Calculated properties

formula; space group; case; method; remark; surface energy [J/m²]
Mo3Cr; P4/mmm; (110) surface, 4.3 Å film; LDA; doubtful: it includes the strain energy of another functional's geometry; 3.05
Ca5AuZn4(110) surface; P4/mmm; 10.2-Å-thick slab; r2SCAN+D3(BJ)-ATM; -; 0.84
ScMnGe(10-10) surface; P-62m; 16.9-Å-thick slab; PBEsol; -; 2.06
TaW4(100) surface; I4/m; 17.8-Å-thick slab; LDA; doubtful: it includes the strain energy of another functional's geometry; 4.00
NpAsS(100) surface; P4/nmm; 3.8-Å-thick slab; PET-OMat-S (machine-learned potential); -; 0.75
Zr5In(100) surface; Cmmm; 4.4-Å-thick slab; r2SCAN; -; 1.50
AgCu9(110) surface; P4/mmm; 5.5-Å-thick slab; LDA; doubtful: it includes the strain energy of another functional's geometry; 2.14
HfPd2Ag(110) surface; P4/mmm; 9.6-Å-thick slab; HSE12s; doubtful: it includes the strain energy of another functional's geometry; 1.42
Ti4CoGe3; I4/mcm; (101) surface, 11.0 Å film; r2SCAN+rVV10; doubtful: it includes the strain energy of another functional's geometry; 2.09
Sr2ScNbO6(010) surface; P21/c; 5.7-Å-thick slab; HSE06; -; 1.06
BaIr2Sn2; Fddd; (010) surface, 8.6 Å film; PBEsol; -; 1.10
HfO2(100) surface; P42/nmc; 5.3-Å-thick slab; WC; doubtful: it includes the strain energy of another functional's geometry; 1.88
CaHfO3; R-3; (0001) surface, 10.1 Å film; r2SCAN; -; 0.98
PtAg; Pmmn; (010) surface, 4.7 Å film; EAM (force field); -; 1.62
Y4InSnC2(11-20) surface; P-6m2; 5.4-Å-thick slab; r2SCAN; -; 1.24
FePt2(001) surface; I41/amd; 11.5-Å-thick slab; PBEsol; -; 2.62
RhCo(001) surface; C2/m; 8.6-Å-thick slab; PBEsol; -; 2.74
CoGe(100) surface; Pnma; 13.4-Å-thick slab; vdW-DF-cx; doubtful: it includes the strain energy of another functional's geometry; 2.64
RuPtZnAl(110) surface; F-43m; 17.0-Å-thick slab; PBEsol; -; 2.18
ordered InP0.5As0.5(11-20) surface; P-6m2; 9.7-Å-thick slab; PBEsol+D3(BJ); doubtful: it includes the strain energy of another functional's geometry; 1.01
TiTaMoAl(110) surface; P4mm; 4.6-Å-thick slab; r2SCAN; -; 2.27
Cs2ThI6; Fm-3m; (111) surface, 6.9 Å film; PET-MAD-S 1.6 (machine-learned potential); -; 0.06
NiNbP2; P63/mmc; (11-20) surface, 8.4 Å film; vdW-DF2; doubtful: it includes the strain energy of another functional's geometry; 1.50
GeTe2(110) surface; I-42d; 6.2-Å-thick slab; HSE12; doubtful: it includes the strain energy of another functional's geometry; 0.29
Zn5Se3Te2; R3m; (11-20) surface, 8.2 Å film; HSE06; -; 0.26
AlCu; P21/m; (010) surface, 10.0 Å film; PET-OMAD-S (machine-learned potential); doubtful; 1.39
TiMo8(010) surface; C2/m; 8.8-Å-thick slab; r2SCAN; -; 2.97
CaCuSb(11-20) surface; P63/mmc; 6.6-Å-thick slab; MACE-MPA-0 (machine-learned potential); -; 0.85
CuHg2InSe4; Cm; (010) surface, 10.5 Å film; PBEsol; -; 0.25
ordered InSe0.5S0.5(110) surface; Pmn21; 7.6-Å-thick slab; r2SCAN+D4; -; 0.42
CdZn2SeTe2(100) surface; I-4m2; 10.7-Å-thick slab; r2SCAN+D4; -; 0.38
HfTi2C2N; P3m1; (11-20) surface, 6.2 Å film; PET-OMat-S (machine-learned potential); -; 3.00